Computed values

| formula | space group | case | functional | work function [eV] |
|---|---|---|---|---|
| CoPd₂ intermetallic | Immm | (010) face, 9.2 Å film | GGA-PBEsol | 4.9 |